Crystal & Space group & System & Method & Result \\
\hline
ZnSiSb2 & I-42d & temperature: 300 & PBEsol & κ$_{L}$ in the highest-conductivity direction (BTE, PBEsol, 300 K) 17.48 W/m·K; average lattice thermal conductivity of the isotopically pure crystal at room temperature (BTE, PBEsol) 17.40 W/m·K; 4ph share of the total scattering rate of heat-carrying phonons in a PBEsol phonon BTE calculation at room temperature 19.6 %; phonon mean free path at 50% cumulative lattice thermal conductivity at room temperature (BTE, PBEsol) 417.0 nm; PBEsol lattice thermal conductivity κ$_{a}$ at room temperature from the Peierls–Boltzmann equation 17.48 W/m·K; b-axis lattice thermal conductivity κ$_{lat}$ at room temperature (PBEsol, phonon BTE) 17.48 W/m·K \\
GeLiZr & P4/nmm, No. 129 & - & r2SCAN+D4 & incompressibility 83 GPa \\